1. Gd2YMg3RhIr2 [Amm2], iridium-193 Mössbauer spectra: r2SCAN isomer shift (IS) at the Ir site relative to Ir metal 2.29 mm/s
2. Na2Cr2VTe6 [C2/m]: r2SCAN+rVV10 volume per atom 27 Å^3/atom
3. CaIr2Al2 [P4/mbm]: r2SCAN nearest-neighbour Ir–Al distance 2.62 Å, nearest-neighbour Ca–Ir distance 2.85 Å
4. SrLaN2 [C2/m]: r2SCAN B/G ratio 1.41, longitudinal wave velocity 4.27 km s⁻¹, transverse elastic wave velocity v_t 2.58 km s⁻¹, average sound velocity 2.85 km s⁻¹, T_Debye 314 K, κ_min 0.72 W/(m·K)